{"formula": "B3N2P", "sg": "I-4m2", "xc": "HISS", "remark": "doubtful", "hole effective mass m_h* harmonically averaged over directions [m_e]": 0.297}
{"formula": "Co2PtTe6", "sg": "P-31m", "case": "(11-20) surface, 10.0 Å film", "xc": "EV93", "work function φ [eV]": 4.46}
{"formula": "HgBr2 (mercury bromide)", "sg": "P-3m1", "case": "2D sheet, 2L", "experimental value": "bulk HgBr2 (Cmc21): band gap = 3.5 eV (end member of Hg(Br,I)2 series)", "xc": "mBEEF", "computed bandgap [eV]": 2.36}
{"formula": "CuIrS2 (copper iridium sulfide)", "sg": "P21/m", "xc": "HSE", "computed largest E_g near the Fermi energy [eV]": 1.850, "computed E_LUMO − E_HOMO [eV]": 1.850}
{"formula": "Y6GaTe5", "sg": "C2/m", "xc": "HSE", "density of states N(E) averaged over approximately E_F ± 0.4 eV [states/eV per atom]": 0.378}
{"formula": "TaTe2Br2", "sg": "C2/m", "case": "Sb substituting for Te (4-fold site), 1 in 16", "xc": "HSE06+D3(BJ)", "remark": "doubtful: it includes the strain energy of another functional's geometry", "substitutional energy [eV]": 0.91}
{"formula": "SmSF", "sg": "P4/nmm", "case": "neutral vacancy on the samarium sublattice, 24-atom supercell, referenced to the pure elements", "xc": "r²SCAN", "E_f [eV]": 9.36}
{"formula": "intermetallic ZrTa2Nb3(110) surface", "sg": "P4/mmm", "case": "4.7 Å thick film", "xc": "r²SCAN", "computed bandgap [eV]": 0.00}
{"formula": "intermetallic HfNb2Mo8(110) surface", "sg": "C2/m", "case": "9.3 Å thick film", "xc": "GGA-PBEsol", "density of states N(E) averaged over approximately E_F ± 0.2 eV [states/eV per atom]": 0.985}
{"formula": "HfPtS2Se2", "sg": "P-3m1", "case": "neutral antisite platinum on the sulfur sublattice, 24-atom supercell, referenced to the pure elements", "xc": "r²SCAN+rVV10", "E_f [eV]": 2.17}
{"formula": "TaVW4", "sg": "P4/mmm", "case": "(110) surface, 4.4 Å film", "xc": "MACE-MPA-0 (machine-learned potential)", "specific surface energy [J/m2]": 2.98}
{"formula": "SrY2O4 (strontium yttrium oxide)", "sg": "Fd-3m", "case": "substitutional indium on the yttrium site, 1 in every 8 substituted", "xc": "GGA-PBEsol", "substitutional energy [eV]": 5.18}
{"formula": "In5GaSb6", "sg": "Cm", "case": "As substituting for Sb (site 4 of 6), 1 in 18", "xc": "HSE", "computed largest E_g near the Fermi energy [eV]": 0.325, "computed E_LUMO − E_HOMO [eV]": 0.325}
{"formula": "K4Cu2AsSb", "sg": "Amm2", "xc": "PET-OMat-S (machine-learned potential)", "polycrystalline shear modulus in the Voigt-Reuss-Hill approximation [GPa]": 8.34, "Hill Young's modulus E_H [GPa]": 21.92, "Hill-averaged Poisson ratio": 0.314, "polycrystalline longitudinal elastic wave velocity v_l [km/s]": 3.091, "shear sound speed (polycrystalline) [km/s]": 1.610, "θ_D^el [K]": 170.8}
{"formula": "keithconnite (Pd20Te7)", "case": "substitutional aluminum on the palladium site (site 1 of 4), 1 in every 20 substituted", "xc": "r²SCAN", "density of states N(E) averaged over approximately E_F ± 0.4 eV [states/eV per atom]": 0.410}
{"formula": "HfNi6Sn", "sg": "P4/mmm", "case": "neutral Sn-on-Hf antisite, 32-atom cell, from the pure elements", "xc": "r²SCAN", "E_f [eV]": 1.56}
{"formula": "Rb2TaF2Br4(110) surface", "sg": "C2/m", "case": "5.9 Å thick film", "xc": "r²SCAN", "specific surface energy [J/m2]": 0.07}
{"formula": "ordered Cd0.5Zn0.5Te(010) surface", "sg": "Pmc21", "case": "7.7 Å thick film", "xc": "HSE", "average nearest-neighbor distance ⟨d_NN⟩ [Å]": 2.694, "film thickness (nucleus to nucleus) [Å]": 5.586, "min. internuclear distance [Å]": 2.669}
{"formula": "Hf4ZrS8Te2", "sg": "P3m1", "xc": "r²SCAN+D3(BJ)", "density of states N(E) averaged over approximately E_F ± 0.4 eV [states/eV per atom]": 0.211}
{"formula": "intermetallic Mg6InBi5(010) surface", "sg": "P-1", "case": "13.1 Å thick film", "xc": "r²SCAN", "electron affinity (EA) [eV]": 4.06}
{"formula": "Ti2IrRhNi2Al2", "sg": "P-4m2", "case": "neutral vacancy on the aluminum sublattice, supercell of 32 atoms", "xc": "r²SCAN", "average displacement of first-nearest-neighbor atoms away from the defect site [Å]": 0.008, "max. displacement of host atoms [Å]": 0.061}
{"formula": "RuIr3", "sg": "I4/mmm", "case": "Pd substituting for Ru, 1 in 8", "xc": "r²SCAN", "a-axis length [Å]": 3.831, "lattice parameter c [Å]": 7.661, "mean dopant–neighbour distance over the 12 closest atoms [Å]": 2.738, "lattice volume change on a per-atom basis [%]": 0.278}
{"formula": "intermetallic FeCo5", "sg": "P-3m1", "xc": "GGA-PBEsol", "a-axis length [Å]": 3.922, "lattice parameter c [Å]": 4.814, "ρ [g/cm3]": 9.076, "average nearest-neighbor distance ⟨d_NN⟩ [Å]": 2.387, "min. internuclear distance [Å]": 2.384}
{"formula": "HfZr2TiN4 (hafnium zirconium titanium nitride)", "sg": "P3m1", "xc": "optB88-vdW", "density of states N(E) averaged over approximately E_F ± 0.4 eV [states/eV per atom]": 0.299}